First-principles data

Al(CH2CHCH2)(CH3) adsorbed on Al-terminated NiAl(100)
functional: optB88-vdW//rev-vdW-DF2
remark: the same calculation in rev-vdW-DF2 missed its lab check; some starts fell apart, so it may be short-lived
formation energy with Al(s), CH₄(g) and H₂(g) as reference states: 1.60 eV

Si(111), with one Br on each top Si atom, etch step (*Si)3SiBr + Cl(g) → Si-Cl-Si, with the radical bridging the two atoms whose bond has parted (Cl• breaking the Si-Si back bond), 1.15 nm² cell
functional: HSE06-D3(BJ)//r2SCAN+rVV10 with a CCSD(T) cluster correction
remark: this method missed its lab check on barriers; a higher saddle may lie on the way; a lower path may exist; any barrier to the etchant's arrival is left out; semilocal DFT tends to lower or remove radicals' barriers; the gas has taken charge in one state, which semilocal DFT tends to put too low; the saddle covers only a later part of the step
activation energy from the adsorbed state: 1.07 eV

I-substituted H/4H-SiC(0001) (one H atop each outermost Si, 1.0 H per nm² replaced), cell area 0.98 nm²
functional: r2SCAN+rVV10
remark: on the hexagonally stacked one of this polytype's two terraces; this method missed its lab check on level shifts
E_VBM − E_vac for the upper half of the slab: -6.51 eV
CBM of the slab's upper half vs. vacuum: -3.44 eV

a-Ga₂O₃, O atom (bonded to 3 Ga; 2.84 Å from the defect) at an O vacancy (charge +2; the missing O was bonded to 4 Ga; nearest metals Ga at 2.0 Å, Ga at 2.1 Å, Ga at 2.5 Å, Ga at 2.7 Å and Ga at 3.1 Å)
functional: r2SCAN meta-GGA
remark: not checked against measurements; a learned potential made the glass; without the cell's charged background, about 0.2 eV higher per unit of positive charge; with the core hole its sign may differ
initial-state O 1s core-level shift (CLS) from the mean O binding energy in the defect-free film: -0.03 eV
initial-state O 1s core-level shift (CLS) from the same atom's binding energy in the pristine structure: 0.21 eV

interstitial H in amorphous In-Sn-Zn oxide (In:Sn:Zn = 4:1:1), 150-atom sample no. 4
functional: DD-PBE0 + transition-state theory with r2SCAN prefactors
remark: a learned potential made the glass; the activation energy is too high, to judge by measurements on In-Ga-Zn oxides
activation energy of the defect's diffusivity at charge +1, 100 to 400 °C: 1.18 eV
log₁₀(D₀ / cm² s⁻¹) for charge state +1, 100–400 °C: -1.2

NH₂/H-terminated AlN(10-10) (one NH₂ on each surface Al, one H on each surface N), band of the rock of NH2 bonded to Al (6 modes per cell) at the reacting site before the step N-H* + HfCl4 → N-HfCl3* + HCl, simulation cell of 0.9 nm²
functional: DFT (PBEsol)
remark: not checked against measurements; rough, from few k-points
in-plane IR intensity per cell (x + y): 240 km/mol

SiH₃Cl/PtSi(011) (b < a < c setting, Si-terminated) with 17.7 Pt/nm² preadsorbed, A = 1.58 nm²
functional: r2SCAN+rVV10//rev-vdW-DF2
remark: the same calculation in rev-vdW-DF2 missed its lab check on clean surfaces; an adsorbed state may be short-lived; it may split as it lands
adsorption energy ΔE_ads (exothermic negative): -0.68 eV

ScF₃(100) (5-fold-coordinated site), reaction Sc* + 3 F* + 2 CF3COOH(g) → Sc vacancy + ScF(CF3COO)2(g) + 2 HF(g) at a top Sc atom (originally bonded to 5 F), cell area 1.62 nm²
functional: RPBE//r2SCAN+rVV10
remark: r2SCAN+rVV10 missed its lab check on which materials etch; includes a rearrangement of the surface; the vacancy's form may be peculiar to r2SCAN+rVV10
overall reaction energy, normalized per atom removed: 4.53 eV

a-InGaZnO₄ surface at a coverage of 6.9 OH/nm², band of the O-H stretch of hydrogen-bonded OH bonded to Si (one mode per cell) at the reacting site after the step O-Si(SiCl3)Cl2* + H2O → O-Si(SiCl3)Cl(OH)* + HCl (earlier: Si2Cl6 binds at O-H and loses Cl as HCl; SiCl3 = trichlorosilyl), simulation cell of 1.2 nm²
functional: r2SCAN+rVV10
remark: one small patch, and a learned potential made the glass; the product may have lower forms
mean length of the bonds involved in the stretch: 0.997 Å
Cartesian force constant of the bonded pair projected onto the bond axis: 33.9 eV/Å²
H-bond length d(H···O): 1.66 Å

excess Mo atom in non-crystalline MgAl₂O₄, for q = 0, averaged over cells with only the lowest-energy site of each counted
functional: DD-PBE0 on r2SCAN geometries
remark: not checked against measurements; a learned potential made the glass
solution energy (atomic Mo reference): 0.11 eV

titanium disilicide (TiSi₂) (Fddd), randomly distributed substitutional Mo on Ti sites, 9% of Ti sites, equivalent to 2.9 per 100 total lattice sites
functional: DFT (PBEsol)
typical spacing from one molybdenum atom to the closest other molybdenum atom: 4.45 Å
typical nearest-neighbor distance from Mo to Ti: 3.17 Å
typical nearest-neighbor distance from Mo to Si: 2.54 Å
typical spacing from one titanium atom to the closest other titanium atom: 3.17 Å
typical nearest-neighbor distance from Ti to Si: 2.53 Å
typical spacing from one silicon atom to the closest other silicon atom: 2.51 Å

amorphous ternary oxide containing gallium and zinc in a mole ratio of 5 to 1, O atom (neighbours Ga at 1.82 Å (which has 4 O), Zn at 1.90 Å (4 O), Zn at 1.92 Å (4 O); 2.69 Å from the defect) at an O vacancy holding two H (charge +1; as two H on metals; the missing O was bonded to 2 Ga and 1 Zn; nearest metals Ga at 1.8 Å, Ga at 2.2 Å, Zn at 2.3 Å, Ga at 2.9 Å and Ga at 3.2 Å)
functional: HSE06 on r2SCAN geometries
remark: a learned potential made the glass; the structure isn't a minimum in HSE06; this form is never the stable one in HSE06
s-projected atomic spin population (PAW sphere): 0.003 electrons
p contribution to the atom's net spin in its projector augmented-wave (PAW) sphere: 0.048 electrons

shorted capacitor of polar (Pca21) Hf0.5Zr0.5O2 (001) on Ti-ended TiN(111) and under RuAl(110), 8 cation planes thick, ordered alloy, rock-salt TiN and CsCl-type RuAl strained to fit the film, abrupt single-domain model, polarization counted from cubic fluorite, polarized away from the top interface, at the interface that the polarization points away from
functional: r2SCAN+rVV10
remark: not checked against measurements; the film became distorted at an interface
distance along the interface normal from the film's last cations to the 1st electrode layer: 2.68 Å
buckling of the interfacial electrode plane: 0.28 Å
areal charge density σ of the nearer electrode half from Bader analysis: 3.71 e/nm²
mean O Bader charge (outermost O sites of the film): -1.40 e
greatest out-of-plane protrusion of the film's O atoms past its interfacial cation layer: 1.53 Å

freestanding (001)-oriented ZrO₂ thin film 8 cation layers thick, cut from the ferroelectric orthorhombic Pca2_1 phase, P ∥ c, 1×2 cell, 1 O²⁻ moved (P− face → P+ face) per 53 Å²
functional: r2SCAN+rVV10
remark: not checked against measurements; the k-mesh can miss a band edge
electron affinity (positive polarization face): 3.55 eV
calculated E_g (counting any surface states): 3.8 eV

the reaction Cu(P(CH3)3)Cp(g) + 17/2 H2O2(g) → Cu(s) + P(CH3)3(g) + CO2(g) + 4 CO(g) + 11 H2O(g)
functional: r2SCAN+rVV10//rev-vdW-DF2
remark: this method missed its lab check, putting depositions too far uphill
E_elec(products) − E_elec(reactants): -23.33 eV
free energy change of the reaction at 200 °C, 1 bar of each gas: -28.90 eV
free energy change of the reaction at 300 °C, 1 bar of each gas: -29.97 eV
free energy change of the reaction at 400 °C, 1 bar of each gas: -31.01 eV

gas-phase dissociation PtMe3(NH2)⁺ → PtMe3⁺ + NH2
functional: ωB97M-V//ωB97X-D3(BJ)
remark: not checked against measurements
0 K dissociation energy: 1.48 eV

orthorhombic (Pca2_1) ZrO₂(001) ferroelectric capacitor with Pd(111) electrodes at zero bias, 8 cation layers, mismatch taken up by straining the fcc Pd, abrupt interfaces, no domain walls, P = 0 taken at cubic fluorite
functional: PBEsol in Quantum ESPRESSO on r2SCAN+rVV10 geometries
remark: not checked against measurements; the electrode is strained by up to 5.9%
electric field in the film perpendicular to the interfaces (positive in the polarisation direction): 3.7 MV/cm

reaction Cu(P(CH3)3)Cp(g) + 9/2 [AlH(CH3)2]2(g) → CuAl2(s) + AlCp(g) + 6 Al(CH3)3(g) + P(CH3)3(g) + 9/2 H2(g)
functional: CCSD(T) with measured sublimation enthalpies and rev-vdW-DF2's formation energy of the solid
reaction enthalpy at 298 K: 3.31 eV

the aqueous reaction SiF3(N(CH3)2) + HF → CH3(NHCH3) + SiF4, undissociated molecules at 1 mol/L in pure water, no explicit solvent
functional: r2SCAN-D4/SMD//B3LYP-D4
remark: checked against only a few measurements; the continuum hydrates HF too weakly
Gibbs free energy of reaction at 25 °C: -66.9 kJ mol⁻¹

gaseous In(OH2), name: aquaindium
functional: binary-encounter-Bethe (BEB) theory on G0W0 levels//ωB97X-D3(BJ)
remark: not checked against measurements
electron-impact ionization rate constant (Maxwellian EEDF, T_e = 2 eV): 4.2e-15 m³/s
electron-impact ionization rate constant (Maxwellian EEDF, T_e = 3 eV): 1.3e-14 m³/s
electron-impact ionization rate constant (Maxwellian EEDF, T_e = 5 eV): 3.7e-14 m³/s
electron-impact ionization rate constant (Maxwellian EEDF, T_e = 10 eV): 1e-13 m³/s

rhombohedral LaAlO3 (R-3c), F on O's site next to interstitial H, charge 0, C1 symmetry, local vibrational mode: the 3rd highest of 3
functional: r2SCAN meta-GGA
remark: less sure, as it changed much in a smaller cell
ω_harm: 1284 cm^-1
wavenumber ν̃ in the harmonic approximation for ²H on the defect's H site: 937 cm^-1

regular Si-O bond near the interface of HfO₂ on Si(001), 0.1 Å into the Si from interface 2, the lower (001) face of Si against HfO2, total charge 0, reaction: Si-O + H2 → Si-H + H-O
functional: r2SCAN+rVV10 + transition-state theory with a kT/h prefactor
remark: one path at one site in one model; not checked against measurements
lg(k_f/s⁻¹), ZPE-corrected, at 125 °C: -16.4
lg(k_f/s⁻¹), ZPE-corrected, at 400 °C: -4.2

Ca and Si co-doped wurtzite AlN (16.7% and 16.7% of cation sites, respectively), (0001) epitaxial film, 0% biaxial strain, alloy modeled by one Al₃₂Ca₈Si₈N₄₈ SQS, polarization reversal of 48 formula units along the lowest path found without constraints
functional: r2SCAN+rVV10
remark: not checked against measurements
polarization reversal barrier: 64.9 meV per formula unit

gallium antimonide (GaSb), bromine replacing antimony (Br_Sb), using elemental reference phases for the atomic chemical potentials
functional: r2SCAN+rVV10 with HSE06 band edges
remark: an unsure finite-size correction; not checked against measurements
E_form (E_F at midgap): 1.14 eV
stable charge state q at midgap E_F: 2 e